{"compound": "monoclinic Cs₂Hg₂Br₂ICl₃", "space_group": "Pm, no. 6", "method": "r2SCAN", "remark": "doubtful: the cell and its end members may not have kept one structure", "ΔH_mix relative to CsHgBrI₂ (P21/m) and CsHgBrCl₂ (P21/m) [meV per atom]": 6.738}
{"compound": "CsHgBrICl", "space_group": "P21/m", "method": "PET-MAD-S 1.6 (machine-learned potential)", "remark": "doubtful: the cell and its end members may not have kept one structure", "ΔH_mix relative to CsHgBrI₂ (P21/m) and CsHgBrCl₂ (P21/m) [meV per atom]": 0.954}